We ran r2SCAN on an O atom (bonded to 3 In at 2.12 to 2.38 Å) in underdense amorphous InGaZnO4 of density 4.75 g/cm³ (defect-free, quenched sample 3) (remark: such values missed their lab check; a learned potential made the glass) and found that its electric quadrupole coupling constant C_Q of the O-17 nucleus is 5.68 MHz and its electric field gradient asymmetry parameter is 0.35.